Simulation summary

Q: What does r²SCAN+rVV10 give for a surface In atom (bonded to 3 O, and to C of the adsorbate; 0.5 Å below the adsorbate-free surface's top heavy atom) beside reacted MgCp2 (split into C5H5Mg (on O and Zn) and C5H5 (on In)) on bare a-InGaZnO<sub>4</sub> surface (adsorption density 0.86 nm⁻²) (remark: one small patch, and a learned potential made the glass; other products may be lower)?
A: The min. In-O bond distance is 1.97 Å, the d<sub>max</sub>(In–O) is 2.21 Å and the In–C bond length to the adsorbate is 2.21 Å.

Task: estimate the r²SCAN+rVV10 result for a surface In atom (bonded to 5 O; 1.7 Å below the surface's top heavy atom; one of 3 alike) of (111) facet of In<sub>2</sub>O<sub>3</sub> in the bixbyite structure, hydroxylated to 3.4 bridging OH per nm².
Answer: min. In-O bond distance 2.07 Å and d<sub>max</sub>(In–O) 2.22 Å